phonons alone in r2SCAN, at 300 K predicts that TmPdGa (Pnma) has an electron mean free path at 300 K of 4.43 nm and a phonon-limited electrical resistivity at 300 K (r2SCAN, including any spin-orbit correction) of 36.10 μΩ·cm. phonons alone in PBEsol, at 300 K gives LuCuAs2 (P4/nmm) an electron mean free path at 300 K of 10.5 nm. phonons alone in PBEsol, at 300 K predicts that Li3Cu2Zn4 (P-3m1) has an electron mean free path at 300 K of 13.8 nm. the Boltzmann equation for a metal (on r2SCAN's electron-phonon coupling, with PBEsol's spin-orbit correction) predicts that Ta4N5 (I4/m) has an electron mean free path at 300 K of 3.0 nm, a resistivity due to electron-phonon scattering at 300 K of 80.07 μΩ·cm, a r2SCAN square-wire resistivity ρ (w = 8 nm, T = 300 K, any SOC correction included) of 54.4 μΩ·cm, a r2SCAN Drude scattering time τ of electrons at 300 K, including any SOC correction of 2.2 fs, a ratio of worst-direction to best-direction resistivity in r2SCAN, after any SOC correction of 2.43 and a lowest principal value of ρe-ph at 300 K from r2SCAN with any correction for spin-orbit interaction of 48.69 μΩ·cm. phonons alone in PBEsol, at 300 K predicts that LaIrAs (I4_1md) has an electron mean free path at 300 K of 1.8 nm. the Boltzmann equation for a metal (on r2SCAN's electron-phonon coupling, with PBEsol's spin-orbit correction) predicts that HfNbC2 (R-3m) has an electron mean free path at 300 K of 5.1 nm, a resistivity due to electron-phonon scattering at 300 K of 21.56 μΩ·cm, a r2SCAN square-wire resistivity ρ (w = 8 nm, T = 300 K, any SOC correction included) of 34.6 μΩ·cm, a r2SCAN Drude scattering time τ of electrons at 300 K, including any SOC correction of 6.7 fs, a ratio of worst-direction to best-direction resistivity in r2SCAN, after any SOC correction of 1.14 and a lowest principal value of ρe-ph at 300 K from r2SCAN with any correction for spin-orbit interaction of 19.77 μΩ·cm.